Calculated properties

According to the study of adsorption in HSE06 (starting from r2SCAN+rVV10's structures), the (210) surface of Ge3SiTe4 in Pmn21 has an adsorption energy of O by HSE06 of -0.41 eV, an adsorption energy of S by HSE06 of -0.42 eV and an adsorption energy of O less that of S by HSE06 of 0.01 eV. According to r2SCAN meta-GGA, PrCuGe₂(131) in No. 63 (remark: on (131), with the saddle 0.14 eV below the gas) has a barrier to splitting gaseous H2O in r2SCAN of 0.00 eV. According to r2SCAN, against HSE06's band edges, Beᵢ in BeCN₂ in No. 119 has a defect's donor level, below the conduction-band bottom of 3.36 eV, a defect's acceptor level, above the valence-band top of 3.53 eV and a defect's deepest level, from the nearer band edge of 1.64 eV. At the r2SCAN meta-GGA level, SrNiGe2 in Cmcm shows a density of 6.13 g/cm³, an energy above competing phases of -8 meV/atom, a cohesive energy of 4.10 eV/atom and a states at Fermi level of 0.51 per eV per atom. According to r2SCAN meta-GGA, Hf₃₆SnSi₁₇C₁₈ in No. 187 has a density of 10.73 g/cm³, an energy above competing phases of 126 meV/atom, a cohesive energy of 7.07 eV/atom and a states at Fermi level of 0.36 per eV per atom. According to r2SCAN meta-GGA, ZrAuZn in No. 194 has a bulk modulus of 133 GPa. At the RPBE level, the (10-1) surface of LiCo3O6 in C2/m (remark: relaxed again to a c axis 6% longer than its try's) shows an adsorption energy of OH by RPBE of 1.15 eV, an adsorption energy of OOH by RPBE of 3.99 eV and an adsorption energy of OH less that of OOH by RPBE of -2.844 eV. According to r2SCAN meta-GGA, Mg₃SeS₂ in No. 9 has a net moment of 0.0 μB/atom. At the HSE06 hybrid DFT level, ordered Mg₀.₂₅Cd₀.₅Zn₀.₂₅Te in No. 82 shows a calculated least direct gap of 2.14 eV. According to derived from HSE06, and from the study of doping limits (r2SCAN+rVV10, against HSE06's band edges), CsCdP in No. 194 has a span between the two doping limits of 2.10 eV. According to r2SCAN+rVV10, V₃S₄ in No. 12 has a largest atomic moment of 1.81 μB, a magnetisation of 0.00 T, a size of the spin polarisation at Fermi level of 0.00 % and a lead of parallel spins over the best other order of -118.3 meV per magnetic atom. At the HSE06 hybrid DFT level, GeMo₃₁S₆₄ in No. 187 shows a calculated band gap of 0.4 eV.